First-principles data

When Ni<sub>2</sub>GeNb in Pmmn is calculated with LDA (remark: doubtful: it includes the strain energy of another functional's geometry), the energy of formation is -0.35 eV per atom. When CdZrCSe in P3m1 ([0001] axis strained by +2%, remaining dimensions unchanged) is calculated with PBE, the energy relative to the unstrained cell is 0.859 meV/atom and the uniaxial stress, positive in tension is 0.777 GPa. When ZrPtGe<sub>2</sub> in Pmn2<sub>1</sub> is calculated with SCAN, the density of states within about 0.2 eV of the Fermi level is 0.389 states/eV per atom. We ran PBEsol on Y<sub>2</sub>InGaO<sub>6</sub> in P-6m2 and found that its volume is 13.1 Å³ per atom.